DFT results

## underdense amorphous InGaZnO4 of density 4.75 g/cm³, O atom (neighbours Ga at 1.84 Å (which has 5 O), Ga at 1.87 Å (5 O), In at 2.09 Å (4 O)), non-defective cell, melt-quench realization 7
r2SCAN results
remark: not checked against measurements; a learned potential made the glass
initial-state O 1s binding-energy shift (relative to its element's mean in the defect-free film): 0.08 eV